## ZnMnO3 (space group R-3)
r2SCAN+U+rVV10 results
crystallographic density D$_{x}$: 5.77 g/cc
ΔE vs. competing phases: 2 meV/atom

## trirutile-type Li$_{2}$TiF$_{6}$
HSE06 results
calculated E$_{g}$: 6.78 eV

## AgInGeSe4 (space group I-4)
G0W0@r2SCAN (with r2SCAN's spin-orbit coupling added) results
calculated lowest direct G₀W₀ quasiparticle gap including SOC: 1.93 eV
calculated offset of the smallest direct gap above the band gap in G0W0 with SOC: 0.00 eV

## Na2OsO5 (space group C2/c), no spin
r2SCAN results
volume per atom: 14.5 Å³/atom

## In$_{2}$V$_{2}$O$_{7}$ (space group Fd$\bar{3}$m)
r2SCAN+U results
largest site-resolved magnetic moment: 0.82 μB
volume magnetization μ$_{0M}$: 0.20 T
energy of the lowest non-ferromagnetic order relative to the ferromagnetic state: 3 meV per magnetic atom

## wurtzite BeO
HSE06 results
remark: or more
smallest HSE06 direct gap between the first and second conduction bands near the band edge: 3 eV

## ZnSe
r2SCAN results
crystallographic density D$_{x}$: 5.27 g/cc
cohesive energy of the solid: 2.85 eV per atom
measured: density = 5.266 g/cm³, cohesive energy = 2.58 eV per atom (heats of formation)

## perovskite TbVO$_{3}$(121) slab (space group Pnma)
r2SCAN+rVV10 results
remark: 4f levels left out
χ (semilocal DFT): 3.63 eV
ionization potential (semilocal DFT): 4.18 eV

## Hf$_{2}$TiO$_{6}$ (space group P4$_{2}$/mnm)
r2SCAN results
calculated E$_{g}$: 3.07 eV

## AgCuHgSiSe4 (space group I-4), (101) surface
r2SCAN results
remark: may be polar
surface energy σ: 0.37 J/m²

## Y$_{2}$ZrPd$_{3}$Al$_{3}$(140) slab (space group Amm2)
r2SCAN+rVV10 results
surface energy σ: 1.70 J/m²

## Co$_{2}$Al$_{3}$(107) slab (space group I4/mmm)
r2SCAN results
surface energy σ: 1.92 J/m²

## CaGaGeH(11$\bar{2}$0) slab (space group P3m1)
r2SCAN results
surface energy σ: 0.88 J/m²

## Cd$_{5}$OS$_{4}$ (space group I$\bar{4}$)
DD-RSH-CAM with spin-orbit coupling results
calculated E$_{g}$: 2.23 eV

## PuNiIn$_{5}$ (space group P4/mmm)
r2SCAN results
modulus of rigidity: 40 GPa
Young's modulus (Y): 101 GPa

## Nb3Se2 (space group I4/mmm)
vdW-DF-cx results
formation enthalpy: -0.63 eV per atom